Relaxed structures from a DFT study of a Si dangling bond (backed by three O) near the interface of SiO2 on Si(001)

They can include metastable forms and reference structures, such as a clean host or a free molecule. Learned potentials proposed many of the starting structures, and made any amorphous part.

A reaction's end (ClH6O86Si166, net moment 1 μB), relaxed in r2SCAN:
259
Lattice="12.1738 0 0 0 12.1738 0 -0.3008 0.1299 29.8115" pbc="T T T"
O 0.975 8.326 0.004
O 5.981 6.074 0.101
Si 9.366 11.252 0.11
O 3.81 1.391 0.207
Si 2.47 8.947 0.406
Si 2.26 0.931 0.545
O 10.423 10.088 0.475
Si 4.494 5.558 0.641
Si 11.737 7.677 0.635
Si 7.121 10.567 0.626
Si 5.292 1.923 0.689
Si 11.914 3.909 0.731
Si 7.469 6.622 0.67
Si 9.565 3.286 0.887
O 9.888 0.305 1.012
Si 2.328 10.983 1.677
Si 3.527 7.342 1.829
Si 6.117 0.082 1.918
Si 7.21 8.591 1.932
Si 10.914 9.432 1.921
Si 1.12 2.439 1.956
Si 8.421 4.967 2.031
Si 12.11 5.867 1.984
Si 4.829 3.736 2.066
Si 9.666 1.397 2.215
Si 4.179 11.561 3.142
Si 5.333 8.01 3.242
Si 0.521 10.417 3.161
Si 2.928 3.142 3.315
Si 1.772 6.64 3.26
Si 9.047 9.093 3.329
Si 7.809 0.689 3.429
Si 6.65 4.284 3.406
Si 10.254 5.554 3.385
Si 11.584 1.784 3.45
Si 1.129 8.548 4.542
Si 3.55 1.219 4.559
Si 5.999 6.177 4.64
Si 4.756 9.805 4.628
Si 10.88 3.679 4.694
Si 2.371 4.917 4.723
Si 8.446 10.961 4.666
Si -0.045 12.109 4.72
Si 7.209 2.481 4.784
Si 9.657 7.343 4.758
Si 1.784 0.607 6.015
Si 5.336 1.832 6.017
Si 0.527 4.303 6.046
Si 4.209 5.527 6.038
Si 11.527 7.968 6.019
Si 2.933 9.155 5.972
Si 6.599 10.368 6.009
Si 10.265 11.554 6.044
Si 9.067 3.071 6.076
Si 7.806 6.734 6.058
Si 9.67 1.226 7.394
Si 1.145 2.451 7.367
Si 4.779 3.672 7.379
Si 8.432 4.9 7.411
Si -0.067 6.13 7.391
Si 3.571 7.351 7.375
Si 7.207 8.557 7.408
Si 10.883 9.753 7.416
Si 2.359 10.964 7.381
Si 5.988 12.193 7.376
Si 7.824 0.636 8.73
Si 11.494 1.852 8.74
Si 2.958 3.073 8.737
Si 10.276 5.512 8.747
Si 1.76 6.721 8.747
Si 4.174 11.57 8.746
Si 6.603 4.267 8.753
Si 5.39 7.936 8.766
Si 9.047 9.139 8.768
Si 0.531 10.391 8.759
Si -0.081 0.05 10.117
Si 3.561 1.241 10.091
Si 7.233 2.455 10.111
Si 10.897 3.68 10.109
Si 2.375 4.892 10.112
Si 5.987 6.086 10.126
Si 9.645 7.297 10.128
Si 1.132 8.544 10.09
Si 4.784 9.762 10.117
Si 8.436 10.993 10.095
Si 5.391 1.845 11.443
Si 1.742 0.657 11.478
Si 9.06 3.088 11.472
Si 0.568 4.268 11.472
Si 4.173 5.487 11.52
Si 7.822 6.663 11.493
Si 11.488 7.916 11.451
Si 2.949 9.137 11.451
Si 6.614 10.389 11.456
Si 10.251 11.62 11.46
Si 9.662 1.279 12.841
Si -0.031 6.093 12.808
Si 7.204 8.534 12.766
Si 10.84 9.758 12.757
Si 2.321 10.964 12.774
Si 5.989 12.216 12.816
Si 1.186 2.474 12.893
Si 4.811 3.632 12.857
Si 8.448 4.856 12.915
Si 3.536 7.34 12.855
Si 5.403 7.954 14.145
Si 8.999 9.173 14.11
Si 0.487 10.325 14.101
Si 4.14 11.558 14.121
Si 7.795 0.716 14.187
Si 11.491 1.893 14.211
Si 10.354 5.51 14.185
Si 3.049 3.012 14.293
Si 6.592 4.21 14.287
Si 1.737 6.689 14.251
Si 8.38 11.023 15.408
Si -0.123 12.154 15.433
Si 5.997 6.152 15.493
Si 9.722 7.393 15.451
Si 4.768 9.762 15.482
Si 3.597 1.101 15.632
Si 10.932 3.711 15.625
Si 2.511 4.893 15.615
Si 1.032 8.533 15.555
Si 7.159 2.375 15.772
Si 7.964 6.549 16.672
Si 10.243 11.421 16.735
Si 1.775 0.112 16.8
Si 2.829 9.345 16.774
Si 8.925 3.515 16.898
Si 0.668 4.348 16.926
Si 11.251 8.46 16.904
Si 4.322 5.587 17.014
Si 5.519 1.112 17.056
O 8.316 5.018 17.119
Si 5.934 10.878 17.207
O 10.74 9.958 17.274
O 2.306 10.813 17.274
O 0.405 5.806 17.605
H 4.809 4.361 17.718
H 9.988 0.141 17.895
O 7.895 7.481 18.005
O 7.14 10.067 18.033
O 3.091 8.432 18.121
O 1.323 0.795 18.206
O 0.957 3.366 18.198
H 4.805 10.743 18.169
O 9.282 3.1 18.446
O 11.357 7.86 18.421
Si 4.179 7.332 18.634
Si 7.11 8.633 18.805
Si 11.736 6.364 18.868
O 5.57 8.142 18.918
O 10.399 5.483 19.021
Si 1.559 2.14 19.053
Si 4.553 1.472 19.249
O 3.159 2.337 19.266
Si 9.679 4.166 19.614
O 4.202 12.178 19.91
O 3.763 6.702 20.079
O 5.596 2.22 20.242
O 0.465 6.37 20.191
O 7.865 8.802 20.222
O 8.385 4.649 20.425
O 0.766 1.998 20.456
O 10.75 3.449 20.554
Cl 1.608 10.821 20.634
O 6.068 5.742 20.831
O 10.572 0.892 21.132
O 7.971 1.473 21.083
O 8.72 11.154 21.11
Si 11.525 2.211 21.206
Si 3.467 11.465 21.162
Si 4.683 6.389 21.38
Si 6.545 2.068 21.544
Si 7.277 4.953 21.541
Si 8.151 9.701 21.535
Si 9.096 0.451 21.644
H 1.91 8.702 21.555
Si 0.576 6.907 21.708
O 4.256 10.176 21.7
O 11.368 7.682 22.04
O 1.866 7.838 21.982
O 6.76 3.545 22.168
O 5.059 7.74 22.178
O 3.307 0.371 22.34
O 3.983 5.281 22.329
O 6.755 9.826 22.329
O 9.238 9.056 22.52
Si 5.262 9.281 22.594
O 5.849 1.099 22.657
O 11.777 2.633 22.748
O 0.734 5.613 22.66
O 7.815 5.877 22.761
O 3.906 2.724 23.19
O 9.985 4.575 23.217
Si 10.435 8.252 23.219
O 9.025 0.528 23.262
Si 4.345 1.181 23.278
Si 3.876 4.276 23.59
Si 10.999 3.502 23.873
Si 8.982 5.669 23.862
O 9.789 7.047 24.098
Si 1.06 5.291 24.203
O 11.321 9.167 24.228
O 4.997 9.453 24.191
O 2.461 4.523 24.319
O 11.306 0.248 24.459
Si 9.846 0.928 24.586
O 5.052 4.545 24.678
O 4.278 0.507 24.754
O 10.076 2.517 24.758
O -0.09 4.294 24.776
O 1.107 6.667 25.033
O 1.716 12.024 24.982
O 4.804 7.074 25.133
O 8.397 5.14 25.265
Si 5.443 8.524 25.449
O 7.07 8.499 25.595
Si 0.229 12.181 25.609
Si 3.096 0.128 25.8
Si 11.191 9.399 25.836
O 9.066 0.425 25.885
Si 4.951 5.644 25.863
O 9.595 9.443 26.083
O -0.235 10.774 26.305
Si 1.119 7.391 26.476
O 2.27 8.532 26.484
O 0.311 1.343 26.566
O 11.871 8.161 26.648
Si 8.082 9.268 26.611
Si 7.754 5.085 26.739
O 2.908 1.412 26.775
O 3.684 5.271 26.775
O 6.288 5.766 26.751
O 7.453 10.749 26.819
O 3.311 11.019 26.752
O 4.828 8.994 26.876
O 7.454 3.562 27.173
Si 8.277 12.094 27.178
Si 3.328 9.484 27.254
Si 1.544 1.953 27.472
O 1.742 3.573 27.617
O 1.391 6.23 27.594
O 7.271 1.041 27.741
Si 2.479 5.025 27.814
O 8.74 5.87 27.763
O 8.186 8.469 28.01
Si 7.283 2.521 28.39
O 9.324 11.734 28.357
Si 8.746 7.152 28.788
O 3.023 9.369 28.841
O 1.247 1.238 28.898
H -0.156 4.279 29.135
O 5.889 2.611 29.23
H 6.036 10.478 29.194
O 8.559 2.798 29.338
O 3.159 5.165 29.28
O 10.275 7.42 29.322

A reaction's end (ClH6O86Si166, net moment 1 μB), relaxed in r2SCAN:
259
Lattice="12.1738 0 0 0 12.1738 0 -0.3008 0.1299 29.8115" pbc="T T T"
O 0.972 8.325 -0.001
O 5.976 6.069 0.1
Si 9.368 11.249 0.108
O 3.815 1.387 0.211
Si 2.467 8.949 0.399
Si 2.265 0.922 0.536
O 10.425 10.087 0.475
Si 4.488 5.551 0.637
Si 11.735 7.676 0.632
Si 7.122 10.566 0.626
Si 5.293 1.92 0.7
Si 11.914 3.909 0.728
Si 7.465 6.617 0.668
Si 9.566 3.283 0.89
O 9.887 0.303 1.012
Si 2.328 10.981 1.678
Si 3.524 7.341 1.822
Si 6.119 0.078 1.923
Si 1.12 2.434 1.945
Si 7.209 8.589 1.929
Si 10.914 9.431 1.921
Si 8.419 4.966 2.031
Si 12.108 5.867 1.982
Si 4.826 3.736 2.07
Si 9.668 1.394 2.217
Si 4.178 11.56 3.145
Si 5.331 8.011 3.239
Si 0.52 10.418 3.162
Si 2.923 3.141 3.313
Si 1.771 6.642 3.258
Si 9.045 9.094 3.328
Si 7.81 0.69 3.432
Si 11.587 1.784 3.447
Si 6.648 4.285 3.409
Si 10.252 5.555 3.384
Si 1.129 8.55 4.542
Si 3.549 1.221 4.561
Si 5.997 6.18 4.641
Si 4.755 9.805 4.628
Si 10.88 3.68 4.692
Si 2.368 4.918 4.722
Si 8.446 10.962 4.668
Si -0.044 12.111 4.721
Si 7.209 2.483 4.787
Si 9.656 7.344 4.758
Si 1.783 0.611 6.017
Si 5.335 1.837 6.02
Si 0.524 4.308 6.046
Si 4.205 5.531 6.039
Si 11.525 7.973 6.018
Si 2.933 9.158 5.973
Si 6.598 10.371 6.011
Si 10.264 11.559 6.046
Si 9.068 3.074 6.078
Si 7.804 6.738 6.059
Si 9.671 1.231 7.397
Si 1.145 2.457 7.368
Si 4.779 3.679 7.382
Si 8.431 4.905 7.412
Si -0.071 6.138 7.391
Si 3.569 7.356 7.379
Si 7.207 8.562 7.409
Si 10.881 9.758 7.418
Si 2.36 10.968 7.381
Si 5.987 12.197 7.379
Si 7.823 0.641 8.734
Si 11.496 1.86 8.743
Si 2.958 3.081 8.74
Si 10.271 5.525 8.749
Si 1.754 6.729 8.749
Si 4.173 11.576 8.749
Si 6.602 4.275 8.758
Si 5.39 7.942 8.768
Si 9.044 9.148 8.772
Si 0.531 10.396 8.758
Si -0.075 0.056 10.118
Si 3.562 1.249 10.094
Si 7.232 2.461 10.115
Si 10.897 3.695 10.106
Si 2.373 4.902 10.114
Si 5.987 6.097 10.133
Si 9.637 7.308 10.136
Si 1.124 8.552 10.095
Si 4.786 9.769 10.12
Si 8.435 11.001 10.102
Si 5.39 1.849 11.45
Si 2.948 9.141 11.446
Si 1.745 0.665 11.484
Si 9.062 3.104 11.466
Si 0.566 4.28 11.473
Si 4.171 5.498 11.522
Si 7.815 6.683 11.51
Si 11.478 7.93 11.459
Si 6.611 10.401 11.466
Si 10.258 11.631 11.459
Si 5.996 0.055 12.835
Si 9.679 1.302 12.827
Si -0.035 6.106 12.811
Si 7.188 8.553 12.793
Si 10.83 9.771 12.771
Si 2.333 10.966 12.771
Si 1.184 2.487 12.896
Si 4.806 3.642 12.855
Si 8.444 4.866 12.917
Si 3.534 7.351 12.857
Si 8.989 9.204 14.127
Si 0.498 10.332 14.091
Si 4.139 11.557 14.138
Si 7.829 0.755 14.169
Si 11.495 1.907 14.22
Si 10.354 5.509 14.186
Si 5.373 7.985 14.173
Si 3.045 3.018 14.292
Si 6.581 4.229 14.283
Si 1.737 6.697 14.251
Si 9.709 7.394 15.435
Si 8.364 11.072 15.447
Si -0.1 12.157 15.426
Si 5.973 6.166 15.493
Si 3.589 1.108 15.633
Si 10.925 3.72 15.647
Si 2.503 4.897 15.611
Si 1.058 8.551 15.555
Si 4.77 9.788 15.561
Si 7.158 2.404 15.76
Si 7.932 6.599 16.662
Si 10.28 11.438 16.729
Si 1.775 0.112 16.816
Si 2.827 9.36 16.835
Si 6.434 10.938 16.79
Si 8.896 3.57 16.908
Si 0.681 4.338 16.942
Si 11.252 8.453 16.862
Si 5.539 1.065 17.002
Si 4.303 5.583 17.021
O 8.297 5.08 17.156
O 10.725 9.944 17.244
O 2.321 10.831 17.334
O 0.391 5.798 17.614
H 4.792 4.354 17.716
H 10.044 0.132 17.913
O 7.829 7.641 17.913
O 1.26 0.789 18.203
O 1.035 3.375 18.216
O 3.051 8.423 18.172
O 6.873 10.173 18.189
O 9.259 3.133 18.447
O 11.365 7.873 18.407
Si 4.125 7.298 18.671
Si 7.008 8.686 18.826
Si 11.731 6.364 18.873
O 10.381 5.512 19.04
O 5.516 8.088 18.977
Si 1.58 2.109 19.059
Si 4.612 1.378 19.201
O 3.192 2.204 19.246
Si 9.676 4.179 19.625
H 11.712 9.313 19.551
O 4.356 12.038 19.791
O 3.713 6.651 20.109
O 5.617 2.168 20.2
O 0.464 6.398 20.189
O 7.827 8.822 20.209
Cl -0.012 10.273 20.306
O 0.783 1.987 20.464
O 10.774 3.451 20.523
O 8.393 4.653 20.454
O 6.052 5.719 20.822
Si 3.48 11.411 21.038
O 10.576 0.899 21.141
O 7.995 1.483 21.065
O 8.7 11.157 21.127
Si 11.534 2.214 21.2
Si 4.669 6.357 21.392
Si 6.551 2.042 21.515
Si 7.256 4.935 21.546
H 1.722 8.78 21.543
Si 8.122 9.702 21.535
Si 9.1 0.452 21.646
Si 0.555 6.902 21.722
O 4.223 10.129 21.696
O 1.777 7.924 21.983
O 6.733 3.521 22.145
O 11.292 7.554 22.072
O 3.345 0.381 22.187
O 5.05 7.706 22.187
O 6.73 9.809 22.338
O 3.985 5.251 22.352
O 9.217 9.032 22.495
O 5.865 1.069 22.627
O 0.81 5.601 22.641
Si 5.236 9.253 22.595
O 11.774 2.65 22.739
O 7.772 5.848 22.782
Si 4.343 1.14 23.206
O 3.916 2.69 23.178
O 9.978 4.59 23.218
Si 10.388 8.218 23.223
O 9.011 0.541 23.262
Si 3.884 4.233 23.602
Si 10.994 3.512 23.867
Si 8.949 5.655 23.875
O 9.711 7.053 24.134
Si 1.087 5.272 24.194
O 11.299 9.135 24.207
O 4.976 9.423 24.194
O 2.467 4.472 24.334
O 11.286 0.239 24.454
Si 9.834 0.935 24.587
O 4.246 0.44 24.67
O 5.057 4.508 24.693
O 10.078 2.523 24.754
O -0.091 4.306 24.761
O 1.692 11.998 24.942
O 1.136 6.651 25.019
O 4.807 7.046 25.136
O 8.385 5.099 25.274
Si 5.434 8.502 25.449
O 7.062 8.489 25.595
Si 0.217 12.158 25.593
Si 3.082 12.27 25.745
Si 11.184 9.372 25.817
O 9.053 0.44 25.889
Si 4.952 5.617 25.869
O 9.59 9.429 26.076
O -0.239 10.745 26.281
Si 1.118 7.365 26.466
O 2.264 8.509 26.491
O 0.313 1.313 26.557
O 11.865 8.13 26.624
Si 8.078 9.257 26.606
O 2.91 1.387 26.718
O 3.299 10.996 26.711
Si 7.749 5.065 26.75
O 3.683 5.251 26.779
O 6.285 5.748 26.763
O 7.456 10.741 26.814
O 4.82 8.973 26.877
O 7.45 3.543 27.185
Si 3.32 9.472 27.244
Si 8.274 12.087 27.18
Si 1.559 1.922 27.448
O 1.754 3.542 27.611
O 1.38 6.199 27.582
O 7.264 1.024 27.759
Si 2.475 5.001 27.811
O 8.739 5.858 27.766
O 8.182 8.46 28.006
Si 7.282 2.506 28.403
O 9.326 11.727 28.355
Si 8.743 7.144 28.786
O 3.015 9.382 28.834
O 1.274 1.204 28.876
H -0.159 4.28 29.131
O 5.891 2.607 29.242
H 6.033 10.48 29.194
O 8.56 2.786 29.346
O 3.15 5.153 29.28
O 10.272 7.417 29.321

A reaction's end (ClH6O86Si166, net moment 1 μB), relaxed in r2SCAN:
259
Lattice="12.1738 0 0 0 12.1738 0 -0.3008 0.1299 29.8115" pbc="T T T"
O 0.969 8.324 0.003
O 5.976 6.07 0.101
Si 9.365 11.248 0.11
O 3.813 1.389 0.208
Si 2.465 8.946 0.404
Si 2.264 0.923 0.54
O 10.423 10.087 0.476
Si 4.488 5.552 0.639
Si 11.732 7.674 0.636
Si 7.12 10.566 0.627
Si 5.293 1.921 0.694
Si 11.912 3.909 0.729
Si 7.464 6.617 0.671
Si 9.564 3.284 0.889
O 9.885 0.304 1.011
Si 2.328 10.981 1.679
Si 3.523 7.34 1.825
Si 6.118 0.08 1.921
Si 1.12 2.435 1.948
Si 7.208 8.589 1.931
Si 10.912 9.432 1.923
Si 8.418 4.965 2.033
Si 12.107 5.866 1.985
Si 4.827 3.735 2.068
Si 9.666 1.395 2.216
Si 4.178 11.562 3.145
Si 5.329 8.011 3.24
Si 0.519 10.418 3.162
Si 2.923 3.143 3.314
Si 1.769 6.642 3.26
Si 9.043 9.095 3.33
Si 7.808 0.691 3.431
Si 11.585 1.785 3.448
Si 6.647 4.286 3.409
Si 10.251 5.556 3.386
Si 1.128 8.552 4.543
Si 3.548 1.222 4.561
Si 5.996 6.181 4.641
Si 4.755 9.807 4.628
Si 10.879 3.681 4.694
Si 2.368 4.919 4.723
Si 8.444 10.965 4.668
Si -0.045 12.112 4.721
Si 7.207 2.484 4.787
Si 9.655 7.346 4.759
Si 1.782 0.613 6.017
Si 5.333 1.838 6.02
Si 0.523 4.309 6.047
Si 4.204 5.533 6.039
Si 11.524 7.975 6.019
Si 2.932 9.161 5.973
Si 6.597 10.373 6.011
Si 10.263 11.561 6.046
Si 9.066 3.076 6.078
Si 7.803 6.74 6.059
Si 9.67 1.233 7.398
Si 1.144 2.459 7.368
Si 4.778 3.681 7.382
Si 8.43 4.907 7.412
Si -0.072 6.14 7.391
Si 3.569 7.359 7.379
Si 7.206 8.565 7.409
Si 10.88 9.76 7.418
Si 2.358 10.97 7.381
Si 5.986 12.2 7.379
Si 7.822 0.644 8.734
Si 11.495 1.862 8.743
Si 2.957 3.084 8.74
Si 10.27 5.527 8.748
Si 1.754 6.732 8.748
Si 4.173 11.579 8.748
Si 6.6 4.278 8.758
Si 5.389 7.946 8.768
Si 9.043 9.151 8.772
Si 0.53 10.4 8.758
Si -0.076 0.059 10.119
Si 3.562 1.252 10.093
Si 7.232 2.465 10.114
Si 10.897 3.698 10.106
Si 2.373 4.905 10.113
Si 5.987 6.1 10.133
Si 9.636 7.31 10.135
Si 1.123 8.555 10.094
Si 4.786 9.773 10.119
Si 8.434 11.005 10.101
Si 5.391 1.853 11.448
Si 2.948 9.144 11.444
Si 1.745 0.668 11.483
Si 9.061 3.111 11.467
Si 0.566 4.286 11.473
Si 4.17 5.503 11.521
Si 7.814 6.686 11.511
Si 11.476 7.933 11.457
Si 6.611 10.404 11.465
Si 10.256 11.636 11.459
Si 5.996 0.059 12.832
Si 9.676 1.308 12.827
Si -0.036 6.111 12.812
Si 7.188 8.557 12.791
Si 10.828 9.773 12.767
Si 2.332 10.968 12.77
Si 1.185 2.492 12.892
Si 4.808 3.646 12.852
Si 8.446 4.871 12.921
Si 3.531 7.355 12.857
Si 8.989 9.206 14.125
Si 0.495 10.33 14.087
Si 4.141 11.559 14.133
Si 7.826 0.759 14.172
Si 11.494 1.917 14.214
Si 10.355 5.522 14.192
Si 5.374 7.986 14.17
Si 3.047 3.025 14.286
Si 6.58 4.23 14.284
Si 1.734 6.707 14.253
Si 9.72 7.412 15.445
Si 8.367 11.074 15.445
Si -0.106 12.162 15.409
Si 5.978 6.169 15.491
Si 3.59 1.114 15.624
Si 10.928 3.728 15.646
Si 2.503 4.903 15.605
Si 1.049 8.557 15.562
Si 4.771 9.79 15.556
Si 7.154 2.404 15.768
Si 7.94 6.603 16.657
Si 10.281 11.45 16.725
Si 1.768 0.123 16.792
Si 2.825 9.369 16.825
Si 6.437 10.932 16.787
Si 8.9 3.572 16.905
Si 0.684 4.351 16.942
Si 11.253 8.472 16.897
Si 5.531 1.052 17.006
Si 4.304 5.589 17.015
O 8.306 5.084 17.154
O 10.736 9.97 17.261
O 2.321 10.846 17.315
O 0.407 5.81 17.613
H 4.789 4.361 17.717
H 10.042 0.164 17.895
O 7.828 7.64 17.911
O 1.24 0.81 18.171
O 1.039 3.393 18.219
O 3.056 8.435 18.164
O 6.876 10.174 18.191
O 9.26 3.129 18.443
O 11.352 7.865 18.413
Si 4.124 7.305 18.66
Si 7.009 8.684 18.823
Si 11.742 6.375 18.873
Si 1.569 2.114 19.048
O 10.41 5.49 19.048
O 5.515 8.093 18.974
Si 4.585 1.342 19.205
O 3.183 2.193 19.247
Si 9.681 4.171 19.623
O 4.263 12.008 19.799
O 3.714 6.657 20.099
H 11.014 9.997 20.127
O 5.603 2.097 20.216
O 0.484 6.394 20.187
O 7.822 8.811 20.212
O 8.393 4.658 20.44
O 0.777 1.99 20.454
O 10.747 3.419 20.54
Cl 1.614 10.808 20.603
O 6.052 5.723 20.814
O 10.589 0.862 21.135
O 8.005 1.48 21.075
O 8.69 11.15 21.119
Si 3.498 11.401 21.098
Si 11.531 2.191 21.2
Si 4.666 6.355 21.382
Si 6.555 2.028 21.521
Si 7.257 4.935 21.532
Si 8.128 9.691 21.533
Si 9.105 0.439 21.644
H 1.886 8.713 21.586
Si 0.578 6.901 21.716
O 4.238 10.115 21.702
O 11.351 7.64 22.045
O 1.848 7.849 22.015
O 6.722 3.519 22.12
O 3.368 0.368 22.223
O 5.052 7.697 22.189
O 3.982 5.241 22.334
O 6.74 9.798 22.347
O 9.227 9.034 22.496
O 0.751 5.594 22.648
Si 5.251 9.238 22.604
O 5.884 1.071 22.658
O 11.771 2.622 22.741
O 7.776 5.839 22.775
Si 4.362 1.144 23.235
O 3.915 2.685 23.183
O 9.973 4.563 23.209
Si 10.414 8.229 23.21
O 9.021 0.519 23.261
Si 3.876 4.234 23.593
Si 10.991 3.491 23.865
Si 8.961 5.648 23.86
O 9.753 7.034 24.091
Si 1.066 5.265 24.194
O 11.302 9.145 24.217
O 4.98 9.419 24.198
O 2.456 4.476 24.314
O 11.292 0.229 24.459
Si 9.837 0.918 24.588
O 4.257 0.445 24.697
O 5.049 4.509 24.683
O 10.073 2.507 24.755
O -0.098 4.285 24.765
O 1.122 6.64 25.024
O 1.699 11.995 24.954
O 4.803 7.044 25.137
O 8.396 5.117 25.27
Si 5.435 8.496 25.456
O 7.062 8.482 25.6
Si 0.221 12.154 25.6
Si 11.183 9.372 25.827
Si 3.085 12.269 25.763
O 9.053 0.421 25.886
Si 4.949 5.613 25.865
O 9.589 9.423 26.082
O -0.238 10.744 26.294
Si 1.115 7.362 26.468
O 2.263 8.505 26.487
O 0.314 1.313 26.56
O 11.864 8.129 26.63
Si 8.076 9.254 26.612
O 2.909 1.386 26.735
Si 7.753 5.067 26.744
O 3.301 10.992 26.723
O 3.68 5.243 26.774
O 6.284 5.74 26.754
O 7.45 10.737 26.818
O 4.819 8.967 26.882
O 7.459 3.542 27.175
Si 3.318 9.465 27.248
Si 8.271 12.082 27.181
Si 1.555 1.922 27.456
O 1.75 3.543 27.614
O 1.383 6.2 27.587
O 7.265 1.026 27.752
Si 2.476 5 27.813
O 8.736 5.86 27.766
O 8.178 8.459 28.014
Si 7.283 2.508 28.396
O 9.323 11.724 28.356
Si 8.741 7.143 28.791
O 3.012 9.371 28.837
O 1.266 1.206 28.883
H -0.16 4.281 29.132
O 5.889 2.608 29.234
H 6.033 10.479 29.195
O 8.558 2.789 29.344
O 3.155 5.152 29.279
O 10.27 7.415 29.323
